Calculated properties

## monoclinic RhCoO4 in P2/m
DFT-r2SCAN results
remark: doubtful: it includes the strain energy of another functional's geometry
energy of mixing from CoO2 and RhO2 in the R-3m structure: 19.14 meV/atom